1. tantalum(V) oxide (space group Pbam): PET-OMat-S (machine-learned potential) relative total energy (I4/mmm phase taken as zero) -56.03 meV atom⁻¹
2. CsCl-type RuZr: DFT (LDA) density of electronic states g(E) within roughly 0.2 eV on either side of the Fermi level 0.307 states/eV per atom, average band velocity magnitude at E_F 6.445 10⁵ m/s
3. GaB₅As₆ (space group Pmm2), uniaxial strain ∥ [001]: -2%: DFT-PBEsol mean atomic volume 15 Å3/atom
4. cadmium metavanadate (space group Fm3̄m): DFT-PBE a-axis lattice constant 7.490 angstrom, mass density 4.905 g/cc, nearest-neighbor distance averaged over all atoms 1.959 angstrom, distance from vanadium to the closest atom in its first coordination shell 1.872 angstrom, longest V bond length in the first coordination shell 1.872 angstrom [observed: CdV2O6 (C2/m): density = 4280 kg/m³]